First-principles data

compound	symmetry	case	method	remark	result
MnFe₂Pt(100)	#139	7.2 Å film	PBEsol+DMFT	not the ground state	largest lasting moment of a d shell in the paramagnet 3.974 μB; largest instantaneous moment of a d shell 4.051 μB
PbBi3Fe3TiO12	P1	neutral Pb-on-Bi antisite (site 2 of 3), 40-atom cell	vdW-DF-C09	not the ground state	calculated gap between filled and empty levels 0.112 eV
TiRh₅(100)	#65	5.7 Å film	LDA	-	work function 4.74 eV
Y₂Pt₃AlGe₄	#115	point defect Pb_Ge (site 3 of 3), 1 in 16	HSE12	-	density of states within about 0.4 eV of the Fermi level 0.197 states/eV per atom
Cs₂Ga₃(101)	#139	11.6 Å film	BLYP	doubtful: it includes the strain energy of another functional's geometry	surface energy -0.03 J/m²
vesignieite (BaH₂Cu₃V₂O₁₀)	#12	point defect S_O (site 1 of 4), 1 in 20	PBEsol	not the ground state	spin polarisation near the Fermi level -21.85 %
IrSnS₄	#10	two-dimensional structure, 1 layer	rVV10	-	formation energy -0.34 eV per atom
ordered ZnSe₀.₈Te₀.₂	#8	point defect Ga_Zn (next to 3 Se and 1 Te), 1 in 15	r2SCAN	-	calculated widest gap near the Fermi level 1.193 eV; calculated gap between filled and empty levels 0.000 eV
Fe₅Co₄Ge(100)	#12	11.5 Å film	r2SCAN	-	density of states within about 0.2 eV of the Fermi level 0.477 states/eV per atom; spin polarisation near the Fermi level -36.96 %; largest spin moment on one atom 3.179 μB
ScCo4Sb2	P42/mnm	-	MACE-MPA-0 (machine-learned potential)	without LO-TO splitting	highest zone-center phonon 253 cm⁻¹
FePd₃(112̄0)	#166	8.2 Å film	HSE06	doubtful: the cells may be in different spin or electronic states, so their differences needn't come from the stated change	magnetic moment 1.04 μB per atom
Sr₃InO(101̄0)	#194	12.6 Å film	MACE-MPA-0 (machine-learned potential)	-	surface energy 0.49 J/m²
Pt₄Au₃	#166	point defect Pd_Pt (site 1 of 2), 25% Pd	WC	-	density of states within about 0.4 eV of the Fermi level 1.019 states/eV per atom
Cs₂Ni₃S₄	#69	-	SevenNet-0+D3(BJ) (machine-learned potential)	-	shear modulus (Hill average) 7.50 GPa; Young's modulus (Hill average) 20.50 GPa; Poisson's ratio (Hill average) 0.366; longitudinal speed of sound in a polycrystal 2.799 km/s; transverse speed of sound in a polycrystal 1.285 km/s; elastic Debye temperature 151.3 K
MoRuAl₄(100)	#65	6.8 Å film	r2SCAN	-	mean distance to the nearest neighbour 2.599 Å; distance between the film's outermost nuclei 4.688 Å; shortest distance between two atoms 2.486 Å
Fe3Ni5	R3m	(11-20) surface, 3.7 Å film	PBEsol	-	density of states within about 0.2 eV of the Fermi level 1.340 states/eV per atom; spin polarisation near the Fermi level -68.02 %; largest spin moment on one atom 2.969 μB